Calculations on TlNa3Cs2I6 (C2/m) with r²SCAN+rVV10 yield a calculated smallest same-k valence-to-conduction gap with SOC of 3.25 eV.
With r2SCAN meta-GGA, we obtain for RuSbPo (P21/c) a Sb NQCC (absolute value) of 393 MHz, a highest Sb NQR frequency of 115 MHz, an EFG tensor eigenvalue V_zz for Po of -32.9 ×10²¹ V/m² and a polonium electric field gradient (EFG) asymmetry parameter of 0.95.
With r²SCAN+U shifted to the HSE06 gap, we obtain for ZnCo3P4O14 (P21/c) a static index of refraction (electronic only) of 1.74, an electronic dielectric constant of 3.04, an index of refraction at 589 nm of 1.76, a Δn (long-wavelength limit) of 0.006, a Δn at 589 nm of 0.006 and an Abbe number V_d of 57.
With r²SCAN+rVV10, we obtain for CdIn2I2Cl2 (C2/m) an avg. Bader vol. (Cd) of 17.6 Å³, an avg. Bader vol. (In) of 29.5 Å³, an avg. Bader vol. (I) of 47.1 Å³ and an avg. Bader vol. (Cl) of 29.1 Å³.
With r2SCAN meta-GGA, we obtain for AlPtPdLa (R3m) (remark: metallic, and in good metals electrons carry most of the heat) a K/G of 3.13, a longitudinal elastic wave velocity (v_l) of 3.92 km/s, a shear wave velocity of 1.85 km/s, an average sound velocity of 2.09 km/s, a Debye temperature of 225 K and a minimum lattice contribution to the thermal conductivity of 0.56 W m⁻¹ K⁻¹.
With r2SCAN meta-GGA, we obtain for AlFe6Si (Cmmm) a shortest Fe–Al bond length of 2.53 Å, a d_NN(Fe–Fe) of 2.53 Å and a shortest Fe–Si bond length of 2.53 Å.
Calculations on CuTi3Sn2P6O24 (P1) with r²SCAN+U yield a G of 26.8 GPa, a Young's modulus E of 68.5 GPa, a Poisson's ratio of 0.28, a calculated density of 3.61 g/cc, a bulk modulus of 49.5 GPa and a universal anisotropy of 5.8.
With r²SCAN+rVV10 shifted to the HSE06 gap, we obtain for CsSeCN (Pnma) a refractive index along the a axis at 589 nm of 2.00, a refractive index at 589 nm for light polarized along b of 1.69 and a refractive index along the c axis at 589 nm of 1.91.
With r2SCAN meta-GGA, we obtain for SnSi2S6 (C2/c) an effective electron mass at 2° to the a* axis of 0.52 m₀, an electron effective mass along [010] of 1.4 m₀ and a conduction-band effective mass at 2° from the c axis of 7.7 m₀.
With r2SCAN meta-GGA, we obtain for InIrLa3 (Cmmm) an unscreened plasma energy of the conduction electrons of 2.55 eV, a minimum unscreened ħω_p over polarizations of 1.92 eV, a lowest plasmon energy of 10.95 eV, a plasmonic figure of merit −ε′/ε″ at 633 nm of 0.03, a solar-weighted absorptance of an optically thick sample of 43 % and a visible light transmittance of a 10 nm film of 27 %.
With r2SCAN meta-GGA, we obtain for SnInCu2 (Pmm2) a calculated energy gap of 0.0 eV.
Calculations on Al4EuBaO8 (P-31m) with r2SCAN meta-GGA yield a shortest Al–O bond length of 1.75 Å, a shortest Eu–O bond length of 2.54 Å and a shortest Ba–O bond length of 2.97 Å.